Compound; Symmetry; System; Method; Remark; Result
orthorhombic MgZn₂O₃; Cmc2₁, #36; nitrogen on the oxygen site (next to 2 Mg and 2 Zn), 5.56% N; HSE06@PBE; -; "calculated HOMO-LUMO gap 1.414 eV; total spin moment per cell 1 μB; largest local magnetic moment (spin contribution) 0.228 μB"
orthorhombic tantalum(V) oxide; Cmmm, #65; phosphorus on the oxygen site (site 3 of 3), 20% P; DFT-PBE; -; calculated HOMO-LUMO gap 0.000 eV
AlBN2; Cm; C substituting for N (site 5 of 6), 1 in 18; HSE06@PBE; -; "calculated HOMO-LUMO gap 1.581 eV; largest local magnetic moment (spin contribution) 0.208 μB"
trigonal Ga₅AlSb₆; P3m1, #156; neutral gallium vacancy defect (site 1 of 5), 36-atom cell; DFT-HSE06; -; calculated HOMO-LUMO gap 0.000 eV
rutile SnO2; P42/mnm; neutral Sn vacancy, 24-atom cell; DFT-HSE06; -; "calculated HOMO-LUMO gap 0.000 eV; total spin moment per cell 4 μB; largest local magnetic moment (spin contribution) 0.556 μB"
monoclinic ordered Ge₀.₂₅Si₀.₇₅; P2/m, #10; neutral silicon vacancy defect (next to 2 Ge and 2 Si), 32-atom cell; TPSS; doubtful: the moment doesn't fit the electron count, so bands are partly filled on this k-mesh; calculated HOMO-LUMO gap 0.000 eV
trigonal ordered GaSe₀.₇₅S₀.₂₅; P3m1, #156; neutral gallium-on-sulfur antisite, 32-atom cell; PBE+D3(BJ); -; calculated HOMO-LUMO gap 0.000 eV
trigonal ordered W₀.₅Mo₀.₅S₁.₅Te₀.₅; P3m1, #156; antimony on the tungsten site, under -1.5% of biaxial strain in the (0001) plane (on the ordered crystal's own axes), 1 in 4; r2SCAN+rVV10; -; calculated HOMO-LUMO gap 0.000 eV
In6As5Sb; Pm; Se substituting for As (site 4 of 5), 1 in 10; DFT-PBE; -; calculated HOMO-LUMO gap 0.000 eV
rhombohedral ordered Ga₀.₈₇₅Al₀.₁₂₅P₀.₂₅As₀.₇₅; R3, #146; neutral arsenic vacancy defect (next to 1 Al and 3 Ga), 32-atom cell; DFT-r2SCAN; -; calculated HOMO-LUMO gap 0.000 eV
carbon; -; two-dimensional (2D) nanosheet, under +3.2% of biaxial strain in its plane; HSE03; -; calculated HOMO-LUMO gap 0.000 eV
wurtzite HgS; P63mc; neutral Hg-on-S antisite, 36-atom cell; DFT-PBEsol; -; calculated HOMO-LUMO gap 0.062 eV
trigonal ordered MoS₀.₂₅Se₀.₇₅Te; P3m1, #156; -; DFT (LDA); -; calculated HOMO-LUMO gap 0.000 eV
trigonal ordered Sn₀.₂₅Ge₀.₇₅; P3m1, #156; neutral germanium-on-tin antisite (site 2 of 2), 32-atom cell; PW91; -; calculated HOMO-LUMO gap 0.000 eV
trigonal ordered MoS₀.₅SeTe₀.₅; P3m1, #156; arsenic on the selenium site (site 1 of 2), 12.5% As; DFT (LDA); -; calculated HOMO-LUMO gap 0.000 eV
tetragonal ordered Sc₀.₆Al₀.₄N; I4/mmm, #139; titanium on the scandium site (site 2 of 2), 6.67% Ti; DFT-PBEsol; -; calculated HOMO-LUMO gap 0.000 eV
open-framework silicon (Si24); -; neutral lattice vacancy (site 1 of 3), 36-atom cell; DFT-HSE06; doubtful: the moment doesn't fit the electron count, so bands are partly filled on this k-mesh; "calculated HOMO-LUMO gap 0.000 eV; total spin moment per cell 1.499 μB; largest local magnetic moment (spin contribution) 0.221 μB"
tetragonal Ga₂AsBi; P4̄m2, #115; -; rev-vdW-DF2; -; calculated HOMO-LUMO gap 0.000 eV
NiSi3P4; I-42m; neutral Si interstitial, 32-atom cell; DFT-PBE; -; calculated HOMO-LUMO gap 0.000 eV
triclinic Ga₇P₄Sb₃; P1, #1; tellurium on the antimony site (site 3 of 3), 1 in 6; DFT-PBEsol; -; calculated HOMO-LUMO gap 0.000 eV
WMoO6; Pmn21; Cl substituting for O (site 4 of 6), 4.17% Cl; DFT (LDA); -; calculated HOMO-LUMO gap 0.000 eV
trigonal ordered In₀.₅Ga₀.₅S₀.₅Se₀.₅; P3m1, #156; neutral indium vacancy defect (next to 1 In and 3 S), 48-atom cell; PBE+D3(BJ); -; calculated HOMO-LUMO gap 0.000 eV
chalcopyrite copper gallium selenide; -; chlorine on the selenium site, 1 in 20; DFT-PBEsol; -; calculated HOMO-LUMO gap 0.000 eV
SnGeSb2Te5; Cm; Br substituting for Te (site 2 of 5), 1 in 20; DFT-PBEsol; -; calculated HOMO-LUMO gap 0.000 eV
hexagonal CaAuAs; P6₃/mmc, #194; neutral arsenic vacancy defect, 24-atom cell; DFT-PBEsol; doubtful: the moment doesn't fit the electron count, so bands are partly filled on this k-mesh; calculated HOMO-LUMO gap 0.000 eV
In2GaAsSb2; Pmn21; P substituting for As, 1 in 4; PBEsol+D3(BJ); -; calculated HOMO-LUMO gap 0.000 eV
rhombohedral ordered Sc₀.₈Al₀.₂N; R3̄m, #166; silicon on the nitrogen site (site 3 of 3), 1 in 20; vdW-DF-cx; -; calculated HOMO-LUMO gap 0.000 eV
InGa3TeSe3; P3m1; Br substituting for Te, under -0.75% of biaxial strain in the (0001) plane (on the ordered crystal's own axes), 1 in 4; DFT (LDA); -; calculated HOMO-LUMO gap 0.000 eV
Hg5In2Te8; I-4m2; Tl substituting for Hg (site 1 of 2), 1 in 10; DFT-r2SCAN; -; calculated HOMO-LUMO gap 0.000 eV
rhombohedral Pb₄SnSe₅; R3̄m, #166; iodine on the selenium site (site 2 of 3), 1 in 20; DFT-PBEsol; -; calculated HOMO-LUMO gap 0.000 eV
monoclinic ordered W₀.₅Mo₀.₅Si₂; P2, #3; phosphorus on the silicon site (site 8 of 8), 4.17% P; DFT-PBEsol; -; calculated HOMO-LUMO gap 0.000 eV
monoclinic SnPtS₂Te₂; Cm, #8; arsenic on the tellurium site (site 3 of 3), 1 in 8; DFT-PBEsol; -; calculated HOMO-LUMO gap 0.000 eV